Simulation summary

| compound | space group | system | functional | calculated bandgap energy [eV] |
|---|---|---|---|---|
| Cl6 Pd1 Ra1 | R-3m, #166 | - | B3LYP+SOC | 2.2 |
| Cd2MgS2Te | Imm2 | - | SCAN0 | 2.6 |
| Al2 Li1 Na1 Se4 | I-4, #82 | - | TASK | 5.0 |
| Hg1 Mn3 Te4 | P1, #1 | uniaxial strain ε = +1.5% along [010] | HSE06 | 1.9 |